HSE06 hybrid DFT run on P2TiW [P-3m1], Zr incorporated on the W sublattice, 1 out of 9 finished: substitution energy = -1.40 eV
MACE-MPA-0 (machine-learned potential) run on InNbO4 (indium niobate) [C2/m], (110) face, 11.1 Å thick film finished: surface energy = 0.58 J/m²
DFT (PBEsol) run on Pt8CuAg [P4/m] finished: volume = 14.8 Å³ per atom
r2SCAN meta-GGA run on Au2Ni7 [P-31m], Pt incorporated on the Ni sublattice (next to 6 Au and 6 Ni), 1 out of 21 finished: density of states within about 0.4 eV of the Fermi level = 1.099 states/eV per atom, spin polarisation near the Fermi level = -69.87 %, largest spin moment on one atom = 0.831 μB
HSE06 hybrid DFT run on Al2As6Ga3In [Pm], neutral antisite As on the Ga sublattice (site 1 of 3), 48-site supercell finished: theoretical widest gap near the Fermi level = 0.798 eV, theoretical gap between filled and empty levels = 0.798 eV
PET-OMAD-S (machine-learned potential) run on RhRuZr2 [Amm2] finished: formation energy = -0.67 eV per atom
DFT (PBEsol) run on FeB-type zirconium monosilicide, (110) face, 5.0 Å thick film finished: surface energy = 2.08 J/m²
HSE06 hybrid DFT run on TaS2 (tantalum disulfide), N incorporated on the S sublattice in a sheet, 12.5% N doping finished: density of states within about 0.4 eV of the Fermi level = 0.271 states/eV per atom
r2SCAN meta-GGA run on GePt3Sc4 [Pmm2] finished: density of states within about 0.4 eV of the Fermi level = 0.644 states/eV per atom
HSE06 hybrid DFT run on CuO2Rb [C2/c], (100) face, 6.4 Å thick film finished: theoretical smallest direct gap = 3.384 eV
optB88-vdW run on At3In [C2/m], Hg incorporated on the In sublattice, 1 out of 8 (remark: doubtful: it includes the strain energy of another functional's geometry) finished: substitution energy = 1.55 eV
HSE06 hybrid DFT run on Ta2NbSb [P42/mmc], neutral Nb vacancy, 32-atom cell finished: density of states within about 0.4 eV of the Fermi level = 0.422 states/eV per atom
DFT (PBEsol) run on Au2Sn [I4/mmm], (101) surface, 13.6 Å film finished: work function = 4.38 eV
r2SCAN meta-GGA run on L12 Ni3Sn [Pm-3m], (111) face, 4.2 Å thick film finished: density of states within about 0.2 eV of the Fermi level = 1.551 states/eV per atom
HISS run on RhSn4 [I41/acd], (001) face, 5.8 Å thick film finished: density of states within about 0.2 eV of the Fermi level = 0.434 states/eV per atom
r2SCAN meta-GGA run on HfNbTa6C4 [Cm] finished: volume = 14.1 Å³ per atom
r2SCAN+rVV10 run on Mn2PtTi [P4/mmm], Zr incorporated on the Ti sublattice, 1 out of 8 finished: density of states within about 0.4 eV of the Fermi level = 0.883 states/eV per atom, net spin moment of the cell = 0.001 μB, largest spin moment on one atom = 3.757 μB
TM run on Cd2Hg2S5Zn [Cm] (remark: doubtful: it includes the strain energy of another functional's geometry) finished: formation energy = -0.43 eV per atom
r2SCAN meta-GGA run on O9Sc2Y4 [P21/c] finished: formation energy = -3.75 eV per atom
r2SCAN+rVV10 run on Pb4S3Se [R-3m], neutral Se-on-S antisite (site 2 of 2), 32-atom cell, from the pure elements finished: formation energy = 0.16 eV
HISS+SOC run on Se5Tl2, (010) surface slab, ≈12 Å thick, Se → S substitution at the outermost Se sites finished: theoretical band gap = 0.98 eV
MACE-MPA-0 (machine-learned potential) run on CoV7 [I4/mmm] finished: lowest optical phonon at the zone centre (negative if imaginary) = 140.6 cm⁻¹
DFT (PBEsol) run on VRuO3 [P-1], (010) surface, 4.2 Å film finished: largest spin moment on one atom = 0.000 μB
r2SCAN meta-GGA run on Ru5V3 [Pbam], Mo incorporated on the vanadium sublattice (8-fold site), 1 out of 12 finished: lattice constant a = 5.217 Å, lattice constant b = 10.09 Å, lattice constant c = 4.125 Å, mean distance from the doped site to its 8 nearest neighbours = 2.549 Å, change in volume per atom = 0.887 %